Relaxed structures from a DFT study of the reaction C4H10O3P* + H2 → BuPO3H2 + H* at a full inhibitor layer of butylphosphonic acid (bound by BuPO3H2 → PC4H10O3* + ½ H2; 5.4 per nm²) on bare Co(0001)

They can include metastable forms and reference structures, such as a clean host or a free molecule. Learned potentials proposed many of the starting structures, and made any amorphous part.

A slab (C32Co112H80O24P8, net moment 202.1 μB), relaxed in r2SCAN+rVV10 with the first 56 atoms held:
256
Lattice="13.0347 0 0 -6.5174 11.2884 0 0 0 30" pbc="T T F"
Co 3.724 0.537 6
Co 10.242 0.537 6
Co -0.466 1.344 6
Co 6.052 1.344 6
Co 1.862 2.15 6
Co 8.38 2.15 6
Co 4.19 2.957 6
Co 10.707 2.957 6
Co 0 3.763 6
Co 6.517 3.763 6
Co 2.328 4.569 6
Co 8.845 4.569 6
Co -1.862 5.375 6
Co 4.655 5.375 6
Co 0.465 6.182 6
Co 6.983 6.182 6
Co -3.724 6.988 6
Co 2.793 6.988 6
Co -1.397 7.794 6
Co 5.121 7.794 6
Co 0.931 8.601 6
Co 7.448 8.601 6
Co -3.259 9.407 6
Co 3.259 9.407 6
Co -0.931 10.213 6
Co 5.586 10.213 6
Co -5.121 11.02 6
Co 1.397 11.02 6
Co 5.121 0.269 8.001
Co 11.638 0.269 8.001
Co 0.931 1.075 8.001
Co 7.448 1.075 8.001
Co 3.259 1.881 8.001
Co 9.776 1.881 8.001
Co -0.931 2.688 8.001
Co 5.586 2.688 8.001
Co 1.397 3.494 8.001
Co 7.914 3.494 8.001
Co 3.724 4.3 8.001
Co 10.242 4.3 8.001
Co -0.465 5.107 8.001
Co 6.052 5.107 8.001
Co 1.862 5.913 8.001
Co 8.38 5.913 8.001
Co -2.328 6.719 8.001
Co 4.19 6.719 8.001
Co 0 7.526 8.001
Co 6.517 7.526 8.001
Co -4.19 8.332 8.001
Co 2.328 8.332 8.001
Co -1.862 9.138 8.001
Co 4.655 9.138 8.001
Co 0.466 9.945 8.001
Co 6.983 9.945 8.001
Co -3.724 10.751 8.001
Co 2.793 10.751 8.001
Co 10.25 0.536 10.027
Co -0.461 1.369 10.023
Co 6.06 1.354 10.021
Co 1.878 2.188 10.034
Co 8.388 2.181 10.025
Co 6.992 6.18 10.027
Co -3.72 7.013 10.022
Co 2.801 6.998 10.021
Co -1.381 7.832 10.035
Co 5.129 7.825 10.025
Co 3.709 0.536 10.082
Co 4.197 2.982 10.072
Co 10.74 2.981 10.069
Co 0.026 3.782 10.133
Co 6.541 3.775 10.069
Co 2.344 4.572 10.085
Co 8.871 4.561 10.079
Co -1.839 5.369 10.073
Co 4.674 5.358 10.061
Co 0.451 6.181 10.082
Co 0.939 8.626 10.073
Co 7.482 8.625 10.069
Co -3.234 9.426 10.133
Co 3.282 9.419 10.071
Co -0.914 10.216 10.085
Co 5.612 10.206 10.079
Co -5.098 11.013 10.073
Co 1.415 11.003 10.061
Co 11.669 0.268 11.911
Co 0.964 1.107 11.878
Co 7.475 1.085 11.886
Co 9.773 1.881 11.891
Co 8.41 5.912 11.911
Co 4.217 6.728 11.887
Co -2.296 6.752 11.878
Co 6.514 7.525 11.891
Co 5.145 0.316 11.954
Co 3.296 1.922 11.997
Co -0.959 2.654 12.039
Co 5.59 2.693 11.961
Co 6.104 5.144 12.009
Co 1.885 5.96 11.955
Co 0.037 7.566 11.999
Co -4.217 8.299 12.04
Co 2.332 8.337 11.961
Co 2.847 10.788 12.01
Co 1.4 3.491 12.088
Co 7.9 3.458 12.057
Co 10.242 4.328 12.068
Co 3.728 4.368 12.081
Co -0.474 5.114 12.126
Co -1.858 9.136 12.088
Co 4.641 9.102 12.057
Co 0.468 10.013 12.081
Co 6.984 9.973 12.067
Co -3.732 10.759 12.127
O 4.606 1.557 13.579
O 1.347 7.198 13.58
O 9.348 0.066 13.924
O 6.087 5.715 13.922
O -1.003 2.153 14.027
O 1.386 2.982 14.017
O -4.261 7.802 14.028
O -1.868 8.623 14.016
O 7.928 3.127 14.119
O 3.829 4.559 14.097
O 9.989 4.578 14.059
O -0.352 5.458 14.129
O 4.673 8.77 14.119
O 0.572 10.2 14.099
O 6.732 10.223 14.058
O -3.606 11.103 14.129
P 4.01 0.674 14.724
P 0.748 6.315 14.725
H 0.713 0.202 14.808
H 10.777 2.246 14.846
H 6.632 3.376 14.821
P 5.128 4.948 14.822
H 2.565 5.014 14.778
H -2.548 5.846 14.809
H 7.521 7.894 14.849
H 3.377 9.016 14.821
P 1.871 10.587 14.823
H -0.689 10.662 14.778
P 0.281 2.359 14.855
P 9.128 3.65 14.918
P -2.975 8.004 14.854
P 5.872 9.296 14.919
O 0.747 0.988 15.438
O 5.826 3.659 15.375
O 1.892 5.484 15.378
O -2.514 6.631 15.438
O 2.569 9.296 15.373
O -1.362 11.134 15.377
O 9.993 2.471 15.461
O 6.738 8.12 15.464
H 2.812 2.422 15.795
H -0.445 8.066 15.798
H 7.33 1.053 15.976
H 4.062 6.701 15.971
C 3.56 1.701 16.121
H -0.776 4.061 16.071
H 7.878 5.275 16.082
C 0.301 7.342 16.123
H -4.029 9.707 16.071
H 4.616 10.92 16.079
C 7.999 0.247 16.291
H 4.475 2.264 16.313
C 4.734 5.898 16.288
H 1.218 7.903 16.316
C -0.085 3.267 16.361
C 8.611 4.523 16.396
C -3.338 8.913 16.361
C 5.351 10.171 16.395
H 8.933 0.722 16.6
H 5.666 6.378 16.596
H 0.837 3.765 16.67
H 9.493 5.081 16.722
H -2.415 9.411 16.669
H 6.231 10.732 16.72
H 3.274 4.516 17.097
H 0.011 10.163 17.099
H 2.228 0.382 17.199
H 11.531 1.83 17.154
H -1.039 6.031 17.2
H 8.283 7.47 17.153
H 7.204 3.118 17.256
H 3.949 8.762 17.258
C 3.141 0.95 17.384
C 4.125 5.105 17.444
C -0.12 6.591 17.385
C 0.87 10.742 17.445
C -0.658 2.426 17.504
C -3.91 8.072 17.505
C 8.088 3.683 17.557
C 4.831 9.332 17.558
H 3.919 0.23 17.658
H 0.652 5.863 17.654
H 4.866 4.393 17.825
H 1.605 10.022 17.82
H 0.099 1.717 17.855
H 8.851 2.955 17.852
H -3.151 7.369 17.86
H 5.596 8.606 17.853
H 6.229 1.105 18.165
H 2.946 6.746 18.151
H 2.183 2.665 18.252
H -1.859 4.022 18.289
H -1.059 8.312 18.262
H -5.126 9.662 18.279
H 7.015 5.33 18.419
H 3.752 10.974 18.419
C 6.946 0.38 18.571
C 2.912 1.903 18.551
C 3.671 6.033 18.563
C -0.338 7.541 18.556
C -1.116 3.306 18.661
C 7.739 4.573 18.745
C -4.378 8.953 18.656
C 4.481 10.222 18.745
H 3.839 2.446 18.763
H 0.596 8.073 18.768
H 7.807 0.967 18.911
H 4.524 6.632 18.901
H -0.271 3.909 19.014
H -3.54 9.564 19.009
H 5.373 10.783 19.048
H 8.633 5.129 19.052
H 2.169 4.74 19.446
H -1.089 10.392 19.45
H 10.461 1.936 19.498
H 7.208 7.574 19.494
H 1.496 0.658 19.625
H 6.269 3.259 19.65
H -1.766 6.309 19.629
C 3.054 5.305 19.749
H 3.021 8.902 19.657
C 2.427 1.202 19.811
C 11.331 2.516 19.82
C -0.828 6.84 19.814
C 8.071 8.163 19.817
C -0.194 10.942 19.754
C 7.175 3.803 19.931
C 3.925 9.452 19.933
H 3.164 0.478 20.168
H -0.974 1.812 20.228
H 3.761 4.597 20.189
H -0.099 6.104 20.164
H -4.229 7.467 20.23
H 0.503 10.22 20.187
H 7.895 3.071 20.303
H 4.65 8.725 20.306
H 6.033 0.353 20.541
H 2.752 6.007 20.53
H 2.242 1.915 20.617
H 11.012 3.174 20.631
H -1 7.551 20.625
H 7.743 8.822 20.624
H 6.922 4.472 20.756
H 3.669 10.122 20.757

A slab (C28Co112H71O21P7, net moment 202.2 μB), relaxed in r2SCAN+rVV10 with the first 56 atoms held:
239
Lattice="13.0347 0 0 -6.5174 11.2884 0 0 0 30" pbc="T T F"
Co 3.724 0.537 6
Co 10.242 0.537 6
Co -0.466 1.344 6
Co 6.052 1.344 6
Co 1.862 2.15 6
Co 8.38 2.15 6
Co 4.19 2.957 6
Co 10.707 2.957 6
Co 0 3.763 6
Co 6.517 3.763 6
Co 2.328 4.569 6
Co 8.845 4.569 6
Co -1.862 5.375 6
Co 4.655 5.375 6
Co 0.465 6.182 6
Co 6.983 6.182 6
Co -3.724 6.988 6
Co 2.793 6.988 6
Co -1.397 7.794 6
Co 5.121 7.794 6
Co 0.931 8.601 6
Co 7.448 8.601 6
Co -3.259 9.407 6
Co 3.259 9.407 6
Co -0.931 10.213 6
Co 5.586 10.213 6
Co -5.121 11.02 6
Co 1.397 11.02 6
Co 5.121 0.269 8.001
Co 11.638 0.269 8.001
Co 0.931 1.075 8.001
Co 7.448 1.075 8.001
Co 3.259 1.881 8.001
Co 9.776 1.881 8.001
Co -0.931 2.688 8.001
Co 5.586 2.688 8.001
Co 1.397 3.494 8.001
Co 7.914 3.494 8.001
Co 3.724 4.3 8.001
Co 10.242 4.3 8.001
Co -0.465 5.107 8.001
Co 6.052 5.107 8.001
Co 1.862 5.913 8.001
Co 8.38 5.913 8.001
Co -2.328 6.719 8.001
Co 4.19 6.719 8.001
Co 0 7.526 8.001
Co 6.517 7.526 8.001
Co -4.19 8.332 8.001
Co 2.328 8.332 8.001
Co -1.862 9.138 8.001
Co 4.655 9.138 8.001
Co 0.466 9.945 8.001
Co 6.983 9.945 8.001
Co -3.724 10.751 8.001
Co 2.793 10.751 8.001
Co 1.879 2.186 10.042
Co 6.539 3.768 10.047
Co 6.989 6.188 10.03
Co -3.721 7.017 10.027
Co 2.794 7.006 10.021
Co -1.386 7.835 10.041
Co 5.139 7.834 10.041
Co 0.949 8.62 10.044
Co 1.408 11.03 10.01
Co 3.721 0.535 10.111
Co 10.269 0.543 10.053
Co 6.061 1.346 10.053
Co -0.468 1.357 10.056
Co 8.393 2.167 10.051
Co 4.2 2.98 10.07
Co 10.732 2.978 10.08
Co 0.023 3.776 10.133
Co 2.344 4.567 10.089
Co 8.869 4.558 10.064
Co -1.843 5.363 10.078
Co 4.665 5.359 10.056
Co 0.444 6.17 10.064
Co 7.472 8.615 10.081
Co 3.283 9.414 10.051
Co -0.954 10.215 10.065
Co 5.601 10.226 10.078
Co -5.091 11.017 10.054
Co -3.24 9.418 10.158
Co 0.971 1.111 11.877
Co 9.778 1.857 11.94
Co 8.422 5.904 11.9
Co 1.872 5.957 11.93
Co -2.302 6.74 11.887
Co 4.206 6.722 11.874
Co 6.504 7.496 11.945
Co 0.025 7.573 11.947
Co 2.785 10.742 11.927
Co 5.169 0.306 12.047
Co 7.501 1.064 11.956
Co 3.309 1.92 11.997
Co -0.923 2.668 12.033
Co 5.589 2.709 11.953
Co 7.886 3.463 12.021
Co 6.1 5.141 11.975
Co 2.296 8.354 11.996
Co 0.457 9.987 11.95
Co 7.014 9.963 12.008
Co 11.623 0.279 12.053
Co 1.422 3.501 12.1
Co 10.245 4.312 12.064
Co 3.733 4.376 12.096
Co -0.472 5.136 12.131
Co -4.235 8.3 12.072
Co -1.862 9.117 12.136
Co 4.582 9.075 12.059
Co -3.749 10.776 12.107
H 0.107 11.267 12.981
O 1.426 7.236 13.541
O 4.557 1.616 13.634
O 5.949 10.577 13.63
O 6.085 5.974 13.842
O -0.889 2.267 14.039
O 1.5 3.043 14.082
O 7.786 3.257 14.059
O 10.052 4.439 14.096
O 3.859 4.775 14.102
O -0.364 5.601 14.145
O -4.442 8.062 14.107
O 4.416 8.629 14.056
O -2.008 8.776 14.195
O -3.734 11.253 14.305
H 10.829 2.056 14.524
O 9.815 1.992 14.734
P 0.772 6.43 14.701
P 5.365 9.616 14.708
P 4.017 0.731 14.785
P 9.141 3.406 14.751
H 2.572 5.143 14.824
P 5.144 5.251 14.805
H -2.759 5.839 14.754
H -1.508 10.127 14.837
P 0.371 2.448 14.899
H 6.611 3.655 14.86
P -3.153 8.07 14.932
H 7.299 8.56 14.861
H 1.481 0.557 14.966
O -1.389 11.026 15.277
O 1.867 5.579 15.413
O -2.743 6.631 15.375
O 6.566 8.939 15.447
O 0.797 1.062 15.51
O 5.877 4.031 15.46
H 3.646 10.991 15.518
H -0.364 8.306 15.59
H 3.042 2.553 15.895
H 3.969 6.985 15.856
H -0.657 4.234 16.029
C 0.36 7.6 15.994
C 4.544 10.563 15.976
H 1.295 8.152 16.15
H 11.731 0.101 16.223
C 3.746 1.777 16.208
C 4.707 6.265 16.213
H -4.047 9.75 16.296
H 4.7 2.288 16.37
C -0.052 3.39 16.371
H 8.226 4.765 16.436
C 8.853 3.868 16.459
H 5.598 6.838 16.486
C -3.481 8.843 16.517
H 7.369 2.309 16.698
H 0.884 3.812 16.747
H 9.812 4.165 16.896
H 7.954 7.448 16.935
H 3.562 8.913 16.974
H -2.534 9.159 16.962
H 11.306 2.235 17.113
H 3.432 4.737 17.078
H -1.115 6.556 17.16
C 4.2 9.762 17.232
H 2.395 0.46 17.273
C 8.19 2.755 17.27
C -0.122 6.99 17.309
H 8.914 1.951 17.436
C 4.172 5.471 17.409
C 3.289 1.057 17.475
C -0.762 2.607 17.474
C -4.263 7.939 17.472
H 0.54 6.17 17.608
H -0.172 1.724 17.742
H 5.119 9.341 17.656
H 4.069 0.36 17.802
H -3.61 7.137 17.832
H 4.988 4.901 17.863
H 2.517 10.918 17.904
H 2.724 6.943 17.962
H -0.754 8.891 18.11
H 2.199 2.733 18.244
H 7.543 9.506 18.259
C 3.505 10.626 18.279
H 10.59 0.265 18.403
H 6.915 4.043 18.409
C 3.532 6.383 18.446
C -0.169 8.021 18.431
H -1.558 4.355 18.456
C 2.971 2.039 18.595
C 7.647 3.252 18.603
H 0.844 8.398 18.612
C -4.844 8.711 18.648
C -0.978 3.462 18.719
H 6.2 1.659 18.84
H 3.853 2.654 18.807
H 4.263 7.129 18.776
H -0.006 3.833 19.066
H 6.588 7.312 19.051
H 8.456 3.718 19.179
H -4.036 9.212 19.195
H 2.206 4.923 19.346
C 7.005 2.132 19.41
H 10.377 2.354 19.532
C 2.983 5.631 19.649
H -1.781 7.12 19.567
C 7.403 7.809 19.587
H 2.786 9.016 19.552
C 3.37 9.936 19.629
H 1.605 0.745 19.669
H 7.735 1.355 19.65
C -0.749 7.45 19.718
C 11.365 2.705 19.843
C 2.497 1.348 19.864
H 8.04 7.027 20.008
H 4.352 9.666 20.026
H 11.947 1.829 20.141
H -0.173 6.583 20.052
H 3.769 5.06 20.151
H 3.266 0.679 20.258
H 6.583 2.497 20.348
H 2.545 6.313 20.381
H 6.965 8.366 20.418
H 2.88 10.581 20.361
H -0.747 8.186 20.524
H 2.249 2.069 20.647
H -1.804 3.333 20.727

A molecule (C4H11O3P), relaxed in r2SCAN+rVV10:
19
C4H11O3P
C -1.98 -0.326 2.172
C -0.879 0.512 1.538
C -0.31 -0.134 0.28
C 0.795 0.714 -0.353
P 1.517 0.035 -1.84
O 0.24 -0.222 -2.778
O 2.579 0.798 -2.507
O 1.964 -1.425 -1.359
H -2.81 -0.471 1.477
H -1.608 -1.313 2.452
H -2.377 0.148 3.071
H -0.07 0.669 2.26
H -1.265 1.507 1.29
H 0.085 -1.124 0.524
H -1.112 -0.288 -0.447
H 0.42 1.706 -0.621
H 1.622 0.864 0.348
H 2.756 -1.708 -1.829
H 0.434 0.058 -3.679

A slab (C28Co112H71O21P7, net moment 202.1 μB), relaxed in r2SCAN+rVV10 with the first 56 atoms held:
239
Lattice="13.0347 0 0 -6.5174 11.2884 0 0 0 30" pbc="T T F"
Co 3.724 0.538 6
Co 10.242 0.538 6
Co -0.466 1.344 6
Co 6.052 1.344 6
Co 1.862 2.15 6
Co 8.38 2.15 6
Co 4.19 2.956 6
Co 10.707 2.956 6
Co 0 3.763 6
Co 6.517 3.763 6
Co 2.328 4.569 6
Co 8.845 4.569 6
Co -1.862 5.375 6
Co 4.655 5.375 6
Co 0.466 6.182 6
Co 6.983 6.182 6
Co -3.724 6.988 6
Co 2.793 6.988 6
Co -1.397 7.794 6
Co 5.121 7.794 6
Co 0.931 8.601 6
Co 7.448 8.601 6
Co -3.259 9.407 6
Co 3.259 9.407 6
Co -0.931 10.213 6
Co 5.586 10.213 6
Co -5.121 11.02 6
Co 1.397 11.02 6
Co 5.121 0.269 8.001
Co 11.638 0.269 8.001
Co 0.931 1.075 8.001
Co 7.448 1.075 8.001
Co 3.259 1.881 8.001
Co 9.776 1.881 8.001
Co -0.931 2.688 8.001
Co 5.586 2.688 8.001
Co 1.397 3.494 8.001
Co 7.914 3.494 8.001
Co 3.724 4.3 8.001
Co 10.242 4.3 8.001
Co -0.466 5.107 8.001
Co 6.052 5.107 8.001
Co 1.862 5.913 8.001
Co 8.38 5.913 8.001
Co -2.328 6.719 8.001
Co 4.19 6.719 8.001
Co 0 7.526 8.001
Co 6.517 7.526 8.001
Co -4.19 8.332 8.001
Co 2.328 8.332 8.001
Co -1.862 9.138 8.001
Co 4.655 9.138 8.001
Co 0.466 9.945 8.001
Co 6.983 9.945 8.001
Co -3.724 10.751 8.001
Co 2.793 10.751 8.001
Co 6.072 1.349 10.049
Co 1.876 2.187 10.044
Co 6.542 3.769 10.042
Co 6.992 6.191 10.031
Co -3.718 7.019 10.025
Co 2.796 7.013 10.021
Co -1.382 7.833 10.038
Co 5.14 7.831 10.032
Co 1.405 11.03 10.01
Co 3.719 0.537 10.087
Co 10.259 0.544 10.059
Co -0.472 1.359 10.053
Co 8.398 2.167 10.06
Co 4.204 2.98 10.071
Co 10.733 2.974 10.091
Co 0.025 3.777 10.139
Co 2.346 4.568 10.089
Co 8.873 4.559 10.063
Co -1.841 5.364 10.079
Co 4.667 5.358 10.05
Co 0.447 6.171 10.066
Co 0.949 8.625 10.053
Co 7.472 8.614 10.084
Co 3.281 9.422 10.055
Co -0.945 10.218 10.066
Co 5.6 10.222 10.081
Co -5.093 11.018 10.058
Co -3.24 9.42 10.154
Co 0.965 1.108 11.876
Co 8.426 5.908 11.899
Co 1.874 5.953 11.93
Co -2.3 6.749 11.886
Co 4.208 6.718 11.869
Co 5.14 0.307 11.982
Co 11.632 0.257 12.029
Co 7.49 1.066 11.97
Co 3.302 1.925 11.992
Co 9.799 1.86 11.963
Co -0.908 2.665 12.049
Co 5.599 2.691 11.958
Co 7.892 3.461 12.017
Co 6.104 5.135 11.963
Co 6.498 7.496 11.954
Co 0.027 7.576 11.95
Co 2.306 8.337 11.999
Co 4.582 9.075 12.029
Co 0.444 9.997 11.974
Co 7.011 9.968 12.023
Co 2.783 10.744 11.975
Co 1.436 3.502 12.104
Co 10.252 4.322 12.063
Co 3.743 4.376 12.095
Co -0.467 5.137 12.133
Co -4.235 8.304 12.073
Co -1.846 9.129 12.12
Co -3.748 10.773 12.105
H 1.401 11.019 13.016
O 1.428 7.249 13.542
O 4.646 1.588 13.592
O 6.017 10.674 13.662
O 6.093 6.029 13.809
O 4.443 8.736 14.036
O -0.841 2.325 14.069
O 1.548 3.092 14.094
O 7.8 3.256 14.055
O 10.059 4.459 14.094
O 3.888 4.8 14.097
O -4.423 8.066 14.108
O -0.349 5.606 14.156
O -1.983 8.761 14.183
O -3.671 11.265 14.292
H 10.876 2.076 14.5
O 9.848 1.991 14.651
P 9.164 3.4 14.73
P 0.783 6.442 14.707
P 5.409 9.696 14.705
P 4.101 0.716 14.754
H 6.646 3.706 14.85
H 2.586 5.161 14.826
P 5.168 5.301 14.789
H -2.749 5.844 14.771
H -1.46 10.093 14.799
P 0.426 2.493 14.918
P -3.133 8.074 14.931
H 7.316 8.589 14.856
H 1.53 0.598 14.967
O -1.307 10.998 15.222
O 1.89 5.605 15.417
O -2.734 6.637 15.392
O 6.59 8.977 15.442
O 0.868 1.109 15.524
O 5.924 4.102 15.453
H -0.351 8.318 15.599
H 3.697 11.058 15.551
H 3.975 7.028 15.831
H 3.157 2.554 15.857
C 0.374 7.613 16
C 4.594 10.618 15.998
H -0.59 4.27 16.074
C 3.857 1.775 16.171
C 4.726 6.32 16.189
H 1.31 8.167 16.151
H 11.784 0.149 16.262
H 4.816 2.28 16.325
H -4.009 9.779 16.273
C 0.013 3.419 16.403
C 8.891 3.812 16.453
H 8.269 4.713 16.458
H 5.61 6.907 16.454
C -3.451 8.87 16.506
H 7.415 2.237 16.633
H 0.951 3.832 16.786
H 9.852 4.09 16.897
H -2.499 9.183 16.944
H 7.969 7.501 16.951
H 3.624 8.939 16.959
H 11.37 2.253 17.125
H 3.484 4.77 17.063
C 8.222 2.677 17.229
H -1.095 6.572 17.175
C 4.249 9.792 17.237
H 2.497 0.483 17.253
C -0.102 7.007 17.319
C 3.401 1.068 17.446
H 8.949 1.876 17.39
C 4.211 5.519 17.389
C -0.702 2.626 17.495
C -4.239 7.99 17.477
H 0.562 6.189 17.619
H 5.169 9.376 17.662
H 4.173 0.361 17.77
H -0.112 1.742 17.761
H 5.041 4.966 17.839
H -3.595 7.185 17.847
H 2.746 6.972 17.95
H 2.539 10.903 17.913
H -0.735 8.909 18.115
H 2.335 2.758 18.216
H -5.44 9.588 18.243
C 3.531 10.63 18.29
H 10.595 0.281 18.424
H 6.894 3.907 18.37
C 3.56 6.418 18.43
C -0.146 8.042 18.437
H -1.507 4.367 18.481
C 3.106 2.061 18.563
C 7.651 3.139 18.563
H 0.867 8.422 18.612
C -4.805 8.789 18.643
C -0.931 3.472 18.744
H 6.266 1.486 18.765
H 3.996 2.669 18.759
H 4.283 7.17 18.764
H 0.039 3.839 19.103
H 6.603 7.427 19.074
H 8.437 3.625 19.153
H -3.987 9.285 19.179
H 2.251 4.94 19.321
C 7.041 1.989 19.352
H 10.413 2.364 19.532
H 7.798 1.24 19.6
C 3.02 5.653 19.628
H -1.75 7.142 19.584
C 7.43 7.915 19.598
H 2.834 9.001 19.55
C 3.405 9.928 19.635
H 1.743 0.787 19.664
C -0.719 7.475 19.729
C 2.642 1.382 19.843
C 11.399 2.708 19.855
H 8.055 7.128 20.027
H 4.39 9.67 20.032
H 3.813 5.086 20.125
H -0.139 6.611 20.065
H 3.411 0.708 20.23
H 11.975 1.826 20.15
H 6.588 2.33 20.284
H 2.577 6.325 20.366
H 7.008 8.493 20.423
H 2.903 10.561 20.37
H -0.716 8.214 20.532
H 2.413 2.111 20.623
H -1.774 3.328 20.743
